Calculated properties

HSE12s gives the Si_Al defect (next to 12 Al) in NiAl7 [Fm-3m, cubic] (1-in-28 replacement) an average DOS within approximately ±0.4 eV of the Fermi level of 0.346 states/eV per atom.
r²SCAN predicts that Mg substituting for Fe in L12 FePt3 [Pm-3m] (1 in 8) (remark: not the ground state) has a substitution energy E_sub of -1.55 eV.
HSE gives the (001) surface of CoRuP2 [P21/m] (17.3 Å film) a calculated bandgap of 0.00 eV.
r²SCAN predicts that the Co_Pt^{0} defect in PdPtCo2Ge2 [P4mm, tetragonal] (relative to the pure elements, supercell of 24 atoms) has an energy of formation of 0.83 eV.
r²SCAN gives Ni2AgIn [P-3m1] a V/N of 16.4 Å^3/atom.
AM05 predicts that the (010) surface of Rh2CuAl8 [C2/m] (6.8 Å film) has an average DOS within approximately ±0.2 eV of the Fermi level of 0.507 states/eV per atom.
HSE predicts that BiAsSe3 [R3m] has a calculated lowest direct band-gap energy E_dir of 0.753 eV.
WC predicts that the (100) surface of Ti5In2Sb [I4/mmm, tetragonal] (8.3 Å thick film) has an average DOS within approximately ±0.2 eV of the Fermi level of 1.120 states/eV per atom.
HSE gives Mg3Au2In [P4/mmm, tetragonal] (remark: doubtful: it includes the strain energy of another functional's geometry) an E_f of -0.44 eV atom⁻¹.
GGA-PBEsol gives the (110) surface of Sc2RuIn [P4/mmm] (4.6 Å film) an average DOS within approximately ±0.2 eV of the Fermi level of 0.701 states/eV per atom.
DFT-LDA gives the Vac_Sc^{0} defect (6-fold site) in CaMgSc4O8 [R3m, rhombohedral] (28-site supercell) a net spin magnetic moment per cell of 3.001 Bohr magnetons and a maximum local spin moment of 0.592 Bohr magnetons.
r²SCAN predicts that MnV3Cr3Ru [Pmmm, orthorhombic] (remark: doubtful: a missing or small moment may come from starting with too little spin, or none) has a bulk modulus B_0 of 261 GPa.